First-principles data

La4SiSeS2 (space group P2/m, monoclinic), using the Y4SiSeS2 cell parameters / HSE06 / calculated energy gap: 0.0 eV
ordered Ba0.5Ca0.5GeO3 (space group Fm-3m, cubic), using the BaSrGe2O6 cell parameters / HSE06 / calculated energy gap: 1.5 eV